crystal; space group; method; result
monoclinic BaAg2Cs2Cl6; C2/m; r²SCAN+rVV10; "Cs 5p orbital occupancy per atom 6.0; band center ε_5p − E_VBM of occupied Cs states -6.97 eV; Ag 4d orbital occupancy per atom 9.9; band center ε_4d − E_VBM of occupied Ag states -1.92 eV; Ba 5p orbital occupancy per atom 6.0; band center ε_5p − E_VBM of occupied Ba states -11.29 eV"
tetragonal AlGaRu2Fe2Ti2; P-4m2; r2SCAN; "Ti 3d orbital occupancy per atom 2.8; normalized first moment of the occupied Ti 3d projected density of states about EF -2.29 eV; Fe 3d orbital occupancy per atom 6.8; normalized first moment of the occupied Fe 3d projected density of states about EF -2.20 eV; Ru 4d orbital occupancy per atom 7.5; normalized first moment of the occupied Ru 4d projected density of states about EF -2.68 eV"
monoclinic Ga2In5Zr4; P2/m; r2SCAN; "Ga 4s orbital occupancy per atom 1.0; normalized first moment of the occupied Ga 4s projected density of states about EF -7.27 eV; Ga 4p orbital occupancy per atom 2.2; normalized first moment of the occupied Ga 4p projected density of states about EF -3.54 eV"
orthorhombic SnZn5Y6; Cmmm; r2SCAN; "Y 4d orbital occupancy per atom 2.4; normalized first moment of the occupied Y 4d projected density of states about EF -1.77 eV; Zn 3d orbital occupancy per atom 9.9; normalized first moment of the occupied Zn 3d projected density of states about EF -7.18 eV; Sn 5s orbital occupancy per atom 1.4; normalized first moment of the occupied Sn 5s projected density of states about EF -7.78 eV"
orthorhombic SnAlSr2Te5; Cmc21; r²SCAN+rVV10; "Te 5p orbital occupancy per atom 4.8; normalized first moment of the occupied Te 5p projected density of states about EF -2.28 eV"
tetragonal YBiAs2O8; I-4m2; r2SCAN; "As 4s orbital occupancy per atom 0.5; band center ε_4s − E_VBM of occupied As states -8.77 eV; As 4p orbital occupancy per atom 1.2; band center ε_4p − E_VBM of occupied As states -5.15 eV; O 2p orbital occupancy per atom 5.0; band center ε_2p − E_VBM of occupied O states -2.85 eV"
rhombohedral Pb2KCsCl6; R3; r²SCAN+rVV10; "Pb 6p orbital occupancy per atom 1.3; Cl 3p orbital occupancy per atom 5.6; band center ε_3p − E_VBM of occupied Cl states -2.37 eV"
Ca4MnTa3N8; R-3m; r2SCAN; "Mn 3d orbital occupancy per atom 5.2; normalized first moment of the occupied Mn 3d projected density of states about EF -3.09 eV; Ta 5d orbital occupancy per atom 2.8; normalized first moment of the occupied Ta 5d projected density of states about EF -4.91 eV; N 2p orbital occupancy per atom 4.4; normalized first moment of the occupied N 2p projected density of states about EF -4.20 eV"